amorphous InGaZnO4, O atom (bonded to 2 In and 1 Ga; to 2 In and 1 Zn without the defect; 2.69 Å from the defect) at interstitial H (charge -1; as a hydroxyl; nearest metals Ga at 2.3 Å, In at 2.4 Å, Ga at 2.4 Å, Ga at 2.6 Å and In at 3.0 Å) by LAK on r2SCAN geometries (remark: such values missed their lab check; a learned potential made the glass; metals trap two of the electrons, and in HSE06 such forms are almost never as stable as charge +1; includes a lasting rearrangement of the glass) -> quadrupole coupling C_Q of ¹⁷O 2.93 MHz
amorphous SiO2 with 4.1 OH per nm², reaction [C2H2N3]* + Ru(EtCp)2 → EtCp* + [C2H2N3]Ru(EtCp) (Ru(EtCp)2 = bis(ethylcyclopentadienyl)ruthenium) at a full inhibitor layer of 1,2,4-triazole (bound by triazole + OH* → C2H2N3* + H2O; 3.4 per nm²), 1.45 nm² cell, gas at 10 Pa by transition-state theory on optB88-vdW//r2SCAN+rVV10 (remark: not checked against measurements; a higher saddle may lie on the way; from a constrained structure, not a true saddle; one patch of a glass that a learned potential made; the by-product is still bonded; the slab has a lower form; with estimated vibrations) -> log10 of the reverse rate constant in s⁻¹ (250 °C) 0.9
RuCl(CO)3 on the (0001) surface of ruthenium by rev-vdW-DF2 -> shortest bond from adsorbate Ru to surface Ru 2.50 Å, shortest bond from adsorbate C to surface Ru 2.02 Å, shortest bond from adsorbate Cl to surface Ru 2.45 Å, longest Ru-C bond length within the adsorbate 2.03 Å, longest C-O bond length within the adsorbate 1.25 Å, Ru-O bond length within the adsorbate 2.19 Å
Si(100)-(2×1), with one H on each dimer atom, reaction Si-H* + Ru(PhEt)(Et-chd) → Si-Ru(Et-chd)(PhEt·H)* (Ru(PhEt)(Et-chd) = (1-ethyl-1,4-cyclohexadiene)(ethylbenzene)ruthenium), 1.18 nm² cell by ωB97M-V//r2SCAN+rVV10 (remark: r2SCAN+rVV10 missed its lab check on barriers; a higher saddle may lie on the way; a lower path may exist; crowded by its periodic images) -> transition-state energy (relative to the separated reactants) 0.38 eV
a-HfO2 slab with 6.7 surface OH per nm², reaction Hf(NMe2)4 → HfC8H24N4(H)* (in which the surface's O-H bond parts, with what it took from the surface in brackets; Hf(NMe2)4 = tetrakis(dimethylamido)hafnium) at a full inhibitor layer of 3-hexyne (bound by hexyne + H* → C6H11*; 2.5 per nm²), A = 1.19 nm² per cell by rev-vdW-DF2//r2SCAN+rVV10 (remark: not checked against measurements; one patch of a glass that a learned potential made) -> transition-state energy (relative to the separated reactants) 0.48 eV, activation barrier (from the adsorbed state) 1.15 eV, shift of the transition-state energy by the inhibitor (inhibited less uninhibited surface, each at its best site) 2.35 eV